DFT results

At the r²SCAN on r²SCAN+rVV10 geometries level, the reaction Si-O + NH3 → Si-NH2 + H-O of one molecule with one Si-O bond in La2Si2O7 (amorphous) (at one 1.61 Å bond picked as typical, with the attacked Si bonded to 4 O, and the leaving O to 1 Si and 2 La at angles of 95° and 139° to the bond) (remark: the same calculation in r2SCAN+rVV10 missed its lab check on reaction energies; a learned potential made the glass; other bonds change too; the search is unsure in glasses with a metal; the attacked bond doesn't fully break) shows a reaction energy (from the free gas and the empty glass, negative if favourable) of 1.13 eV. At the rev-vdW-DF2//r²SCAN+rVV10 level, the reaction AlMe3 → AlMe2* + Me* (dissociative adsorption) on uncovered Co(0001) surface (0.84 nm² cell) (remark: not checked against measurements) shows a reaction energy (from the separated reactants to the product, at the best site found) of -1.66 eV. According to optB88-vdW//rev-vdW-DF2, the H-elimination step cyclo[C(CH2O)CHCHCHCH]* → cyclo[C(CHO)CHCHCHCH]* + H* on an Rh(100) slab (remark: not checked against measurements) has a reaction energy (each species adsorbed separately) of -0.15 eV. At the RPBE//r²SCAN+rVV10 level, the reaction N-AlH2(NMe3)* + NH3 → N-AlH(NH2)(NMe3)* + H2 (co-reactant's ligand exchange; following N-H* + AlH3(NMe3) → N-AlH2(NMe3)* + H2; the grafted Al is bonded to one N and two NH2 of the surface) on NH2/H-terminated AlN(10-10) (one NH2 per surface Al, one H per surface N) (0.93 nm² cell) (remark: not checked against measurements; other bonds change too) shows a reaction energy (from the separated reactants to the separated products) of -0.49 eV and a desorption energy of the gaseous product of -0.04 eV. According to r²SCAN+rVV10//rev-vdW-DF2, the reaction MoHCp2* → MoH(Cp)* + (Cp)* on Si-terminated Mo5Si3(110) (remark: this method puts whole depositions too far uphill) has a reaction energy (each species adsorbed separately) of -0.98 eV. According to optB88-vdW//rev-vdW-DF2, the reaction SiCl3N(CH3)2* → N(CH3)2* + SiCl3* on Co/Si-terminated CoSi2(110) (remark: not checked against measurements) has a reaction energy (each species adsorbed separately) of -0.86 eV. According to RPBE//rev-vdW-DF2, the decomposition of surface-bound CH3CH2OH to surface-bound CH2CH2OH and H on Ru(0001) with 4.9 coadsorbed C2H5 per nm² (1.02 nm² cell) (remark: not checked against measurements; the layer has a lower arrangement that the search missed; the search may have missed a lower arrangement of the layer) has a reaction energy (each species adsorbed separately) of 0.68 eV. At the rev-vdW-DF2//r²SCAN+rVV10 level, the reaction O-H* + O-ZnCl* → (O)2Zn* + HCl (later ligand exchange; following O-H* + ZnCl2 → O-ZnCl* + HCl; the grafted Zn is bonded to one O and one OH of the surface) on a-SiO2 surface, OH coverage 4.1 nm⁻² (1.45 nm² cell) (remark: not checked against measurements; one patch of a glass that a learned potential made) shows a reaction energy (to the separated products, at the best site found) of 1.74 eV. At the r²SCAN+rVV10//rev-vdW-DF2 level, dissociation of adsorbed Al(N(CH$_{3}$)$_{2}$)2(EtCp) into Al(N(CH$_{3}$)$_{2}$)2* and EtCp* on Al/Ru-terminated RuAl(110) (remark: this method puts whole depositions too far uphill; an adsorbate's ring lies on the surface, and has nearly left its metal; the slab's lower magnetic state isn't used) shows a reaction energy (each species adsorbed separately) of 0.06 eV. At the PBE0-D3(BJ) on r²SCAN+rVV10 geometries level, the reaction Sn-O + H2 → Sn-H + H-O of one molecule with one Sn-O bond in ZnSnO3 (amorphous) (mean over 3 typical bonds) (remark: the same calculation in r2SCAN+rVV10 missed its lab check on reaction energies; a learned potential made the glass; the search is unsure in glasses with a metal; reducing the cations instead may be far more favourable; many such bonds gave no path; at some sites the attacked bond doesn't fully break) shows a reaction energy (from the free gas and the empty glass, negative if favourable) of 1.22 eV. At the optB88-vdW//rev-vdW-DF2 level, the decomposition of NH3* to NH2* + H* over Ir(111) in the presence of coadsorbed cyclopentadienyl (Cp) at 1.2 nm⁻² (1.61 nm² cell) (remark: not checked against measurements) shows a reaction energy (each species adsorbed separately) of 0.26 eV. According to r²SCAN+rVV10//rev-vdW-DF2, the reaction NiCp(NO)* + O* → Ni(NO)* + cyclo[CH(O)CHCHCHCH]* on Ni(111) (remark: this method puts whole depositions too far uphill; a ligand is bound by another atom than usual) has a reaction energy (each species adsorbed separately) of 1.02 eV.